First-principles data

Pb2Cd2S3Te in Cm, no. 8, (010) facet, 4.1 Å film by HSEsol+SOC (remark: doubtful: the cells may differ in a second way, such as a distortion that only some of them made, so their differences needn't come from the stated change) -> calculated smallest direct gap 2.714 eV
Hf3N in P6322, no. 182, neutral Ne interstitial, 24-atom cell, Hf-rich by PET-OMat-S (machine-learned potential) -> defect formation energy 1.73 eV
NiAuIn2 in P-3m1, no. 164, (10-10) facet, 14.4 Å film by HSE06 -> calculated band gap 0.00 eV
RhCoAl2 in Fm-3m, no. 225 by SevenNet-l3i5 (machine-learned potential) -> volume 12.7 Å³ per atom
MnFe3PtPd in Pmm2, no. 25 by PET-OMat-S (machine-learned potential) (remark: without LO-TO splitting) -> top optical phonon 252 cm⁻¹
Zr2RhNiCu2In2 in P-4m2, neutral Ni vacancy, 32-atom cell by HSE12s -> density of states within about 0.4 eV of the Fermi level 0.451 states/eV per atom
ThOI2 in R3m, no. 160 by HSE06+D3(BJ) -> calculated widest gap near the Fermi level 2.399 eV, calculated gap between filled and empty levels 2.399 eV
La3GeS2 in P-3m1, no. 164, (11-20) facet, 10.6 Å film by r2SCAN+SOC (remark: doubtful: it includes the strain energy of another functional's geometry) -> surface energy 1.09 J/m²
CuIn4MnSe8 in R3m, no. 160 by PBEsol -> lattice constant a 7.831 Å, lattice constant c 19.00 Å
LuH2Br in R-3m, sheet, 1 layer by HSE06+D3 -> cleavage energy 0.20 J/m²
Y5ZrSb6 in C2/m, no. 12, neutral Y-site vacancy (site 1 of 3), 36-atom cell by v2-sregTM -> density of states within about 0.4 eV of the Fermi level 0.235 states/eV per atom
Hf5In2, thin film exposing the (100) face, about 13 Å thick ({211} on the underlying cubic axes), with Nb for the outermost Hf by PBEsol -> calculated band gap 0.00 eV